DFT results

electron-attachment-induced PF3 loss from gas-phase Mo(PF3)3 giving Mo(PF3)2⁻ was studied in PBE0-D3(BJ)//ωB97X-D3(BJ) (remark: not checked against measurements), where its E_th (thermochemical, 0 K) equals 0.94 eV.

Within PBE0-D3(BJ)//ωB97X-D3(BJ), the gas-phase DEA reaction SnCl3(NSi2H6) + e⁻ → SnCl2(NSi2H6)⁻ + Cl (remark: not checked against measurements) is found to have an E_th (thermochemical, 0 K) of -0.25 eV.

Within B2GP-PLYP-D3(BJ)//ωB97X-D3(BJ), the gas-phase dissociative electron attachment e⁻ + Ni(EtCp) → Ni⁻ + EtCp (remark: not checked against measurements) is found to have an E_th (thermochemical, 0 K) of 1.78 eV.

Within r²SCAN-D4//ωB97X-D3(BJ), the gas-phase dissociative electron attachment e⁻ + SiH3(hfac) → SiH3 + hfac⁻ (hfac: hexafluoroacetylacetonato) (remark: not checked against measurements) is found to have an E_th (thermochemical, 0 K) of -0.16 eV.

Within B2GP-PLYP-D3(BJ)//ωB97X-D3(BJ), the gas-phase DEA pathway from Al(OH)2 to the fragment anion OH⁻ and its neutral counterpart Al(OH) (remark: not checked against measurements) is found to have an E_th (thermochemical, 0 K) of 1.65 eV.

Within CCSD(T)//ωB97X-D3(BJ), the gas-phase dissociative ionization e⁻ + CHFCl2 → CFCl2⁺ + H + 2 e⁻ is found to have an E_th (thermochemical, 0 K) of 12.35 eV.

Within CCSD(T)//ωB97X-D3(BJ), the gas-phase dissociative electron attachment e⁻ + PtOBr2 → PtOBr⁻ + Br (remark: not checked against measurements; a ground state's spin is unsure) is found to have an E_th (thermochemical, 0 K) of -1.92 eV.

the gas-phase electron-impact dissociative ionization e + SnHI → SnI⁺ + H + 2e was studied in PBE0-D3(BJ)//ωB97X-D3(BJ) (remark: not checked against measurements), where its E_th (thermochemical, 0 K) equals 9.40 eV.

the gas-phase dissociative ionization e⁻ + Ti(OMe)3(SMe) → Ti(OMe)2(SMe) + OCH3⁺ (rearranged) + 2 e⁻ was studied in PBE0-D3(BJ)//ωB97X-D3(BJ) (remark: not checked against measurements), where its E_th (thermochemical, 0 K) equals 11.27 eV.

the dissociation of an isolated CH2FCH2F molecule into CH2FCHF and H⁻ upon capture of a free electron (parent molecule: 1,2-difluoroethane) was studied in CCSD(T)//ωB97X-D3(BJ) (remark: not checked against measurements), where its E_th (thermochemical, 0 K) equals 3.50 eV.

Within PBE0-D3(BJ)//ωB97X-D3(BJ), the gas-phase dissociative ionization e⁻ + SiH(OH) → Si(OH)⁺ + H + 2 e⁻ (remark: not checked against measurements) is found to have an E_th (thermochemical, 0 K) of 9.75 eV.

Within r²SCAN-D4//ωB97X-D3(BJ), the gas-phase dissociative ionization e⁻ + Fe(OH)(Me-amd) → Fe(Me-amd)⁺ + OH + 2 e⁻ (Me-amd: N,N'-dimethylacetamidinato) (remark: not checked against measurements) is found to have an E_th (thermochemical, 0 K) of 10.49 eV.